Simulation summary

[r2SCAN ΔSCF] diamond cubic silicon, pair made of Se at a substitutional site and interstitial O, charge +2, atom: Si with 1 O at 1.60 Å, 2 Si at 2.32 Å and 1 Se at 2.48 Å, 1.6 Å from the defect (remark: such values missed their lab check; one k-point can split like atoms by about 0.3 eV; the frozen core may make Si's shifts 10 to 20% too large; less sure, as charge may have moved towards the hole): Si 2p core-level shift relative to the perfect crystal = 2.10 eV, final-state contribution to the Si 2p core-level shift relative to the perfect crystal = 0.29 eV